PET-OMAD-S (machine-learned potential) predicts that Sn8Ge3Pb5 in Pm has an arithmetic mean of the Voigt and Reuss shear moduli of 15.08 GPa, a VRH-averaged elastic modulus E of 39.94 GPa, an isotropic Poisson ratio (VRH) of 0.324, a polycrystalline longitudinal sound velocity of 2.951 km/s, an isotropic aggregate VS of 1.505 km/s and an elastic Debye temperature θD of 154.4 K. r2SCAN+D3(BJ) predicts that C14H8S2 in P2_1/c (in the C14H8Se2 lattice) has an arithmetic mean of the Voigt and Reuss shear moduli of 3.04 GPa, a VRH-averaged elastic modulus E of 7.92 GPa and an isotropic Poisson ratio (VRH) of 0.301. PET-MAD-S 1.6 (machine-learned potential) gives CsTaF3 (cesium tantalum fluoride) in P6_3/mmc an arithmetic mean of the Voigt and Reuss shear moduli of 13.41 GPa, a VRH-averaged elastic modulus E of 35.85 GPa, an elastic stiffness coefficient c11 of 38.60 GPa, an elastic stiffness coefficient c12 of 28.78 GPa, an elastic stiffness coefficient c13 of 21.38 GPa and an elastic stiffness coefficient c33 of 146.4 GPa. SevenNet-0 (machine-learned potential) predicts that Hf2Co in I4/mcm has an arithmetic mean of the Voigt and Reuss shear moduli of 10.36 GPa, a VRH-averaged elastic modulus E of 30.18 GPa, an elastic stiffness coefficient c11 of 147.1 GPa, an elastic stiffness coefficient c12 of 123.8 GPa, an elastic stiffness coefficient c13 of 104.1 GPa and an elastic stiffness coefficient c33 of 118.3 GPa. DFT-r2SCAN predicts that WRu5Si4 in P4/mmm has an arithmetic mean of the Voigt and Reuss shear moduli of 121.6 GPa, a VRH-averaged elastic modulus E of 320.5 GPa, an elastic stiffness coefficient c11 of 552.1 GPa, an elastic stiffness coefficient c12 of 146.1 GPa, an elastic stiffness coefficient c13 of 183.5 GPa and an elastic stiffness coefficient c33 of 502.3 GPa. MACE-MPA-0 (machine-learned potential) predicts that Ga2ZnIr2Co2Fe in Imma has an arithmetic mean of the Voigt and Reuss shear moduli of 76.73 GPa, a VRH-averaged elastic modulus E of 202.7 GPa, an ω_max(Γ) of the simulation cell of 233.6 cm-1, a total energy with respect to the P4mm-ordered phase of 3.689 meV atom⁻¹, an isotropic Poisson ratio (VRH) of 0.321 and a polycrystalline longitudinal sound velocity of 4.893 km/s. PET-OMat-S (machine-learned potential) gives Pd2Mo2GeSi in Pmc2_1 an arithmetic mean of the Voigt and Reuss shear moduli of 71.97 GPa, a VRH-averaged elastic modulus E of 191.9 GPa, an isotropic Poisson ratio (VRH) of 0.333, a polycrystalline longitudinal sound velocity of 5.542 km/s, an isotropic aggregate VS of 2.771 km/s and an elastic Debye temperature θD of 375.9 K. MACE-MPA-0 (machine-learned potential) predicts that ordered AlP0.4As0.6 in Imm2 has an arithmetic mean of the Voigt and Reuss shear moduli of 38.64 GPa, a VRH-averaged elastic modulus E of 101.2 GPa, an isotropic Poisson ratio (VRH) of 0.309, a HV (empirical estimate) of 5.835 GPa, a polycrystalline longitudinal sound velocity of 6.668 km/s and an isotropic aggregate VS of 3.503 km/s. DFT-PBEsol predicts that the Nb-Ir-Pb compound NbIrPb in F-43m has an arithmetic mean of the Voigt and Reuss shear moduli of 58.60 GPa, a VRH-averaged elastic modulus E of 158.2 GPa, an elastic stiffness coefficient c11 of 253.9 GPa, an elastic stiffness coefficient c12 of 135.7 GPa and an elastic stiffness coefficient c44 of 58.26 GPa. rigid-ion Morse (force field) predicts that ordered Ba0.2Sr0.8O in C2/m has an arithmetic mean of the Voigt and Reuss shear moduli of 38.20 GPa, a VRH-averaged elastic modulus E of 97.14 GPa, an isotropic Poisson ratio (VRH) of 0.272, a polycrystalline longitudinal sound velocity of 4.786 km/s, an isotropic aggregate VS of 2.681 km/s and an elastic Debye temperature θD of 340.6 K. DFT-r2SCAN gives MgPb3Sn2Se6 in P3m1 an arithmetic mean of the Voigt and Reuss shear moduli of 29.12 GPa, a VRH-averaged elastic modulus E of 74.13 GPa, an elastic stiffness coefficient c11 of 87.15 GPa, an elastic stiffness coefficient c12 of 33.94 GPa and an elastic stiffness coefficient c13 of 40.61 GPa. DFT-PBEsol gives TiRb2ClBr5 in I4mm an arithmetic mean of the Voigt and Reuss shear moduli of 6.71 GPa, a VRH-averaged elastic modulus E of 17.20 GPa, an elastic stiffness coefficient c11 of 23.47 GPa, an elastic stiffness coefficient c12 of 5.76 GPa and an elastic stiffness coefficient c13 of 10.25 GPa. DFT-PBEsol gives CdInSbTe in R3m an arithmetic mean of the Voigt and Reuss shear moduli of 17.56 GPa, a VRH-averaged elastic modulus E of 46.22 GPa, an elastic stiffness coefficient c11 of 69.28 GPa, an elastic stiffness coefficient c12 of 29.87 GPa, an elastic stiffness coefficient c13 of 26.05 GPa and an elastic stiffness coefficient c33 of 74.16 GPa. EAM (force field) predicts that the Ti-W-Al compound TiW2Al5 in P4/mmm has an arithmetic mean of the Voigt and Reuss shear moduli of 27.03 GPa, a VRH-averaged elastic modulus E of 74.91 GPa, an elastic stiffness coefficient c11 of 139.9 GPa, an elastic stiffness coefficient c12 of 116.9 GPa, an elastic stiffness coefficient c13 of 92.50 GPa and an elastic stiffness coefficient c33 of 117.2 GPa. SevenNet-l3i5 (machine-learned potential) gives the Ca-Ag-Al-Sn compound Ca2Ag2AlSn3 in Cm (0.5 GPa) an arithmetic mean of the Voigt and Reuss shear moduli of 13.69 GPa, a VRH-averaged elastic modulus E of 37.82 GPa, an isotropic Poisson ratio (VRH) of 0.381, a polycrystalline longitudinal sound velocity of 3.489 km/s, an isotropic aggregate VS of 1.529 km/s and an elastic Debye temperature θD of 178.0 K. PET-MAD-S 1.6 (machine-learned potential) gives KMgIrCl6 (potassium magnesium iridium chloride) in P312 an arithmetic mean of the Voigt and Reuss shear moduli of 10.98 GPa, a VRH-averaged elastic modulus E of 28.09 GPa, an elastic stiffness coefficient c11 of 48.16 GPa, an elastic stiffness coefficient c12 of 18.58 GPa, an elastic stiffness coefficient c13 of 12.66 GPa and an elastic stiffness coefficient c33 of 22.83 GPa.